Calculated properties

1. isolated Be⁰–B⁰ atom pair, lowest-lying state found, central collision (b = 0), energy in the centre-of-mass frame: scalar-relativistic MP2 (remark: not checked against measurements) distance of closest approach at 1 eV 1.357 angstrom, distance of closest approach at 3 eV 1.236 angstrom, distance of closest approach at 10 eV 1.017 angstrom, distance of closest approach at 30 eV 0.720 angstrom, distance of closest approach at 100 eV 0.4474 angstrom, distance of closest approach at 300 eV 0.2819 angstrom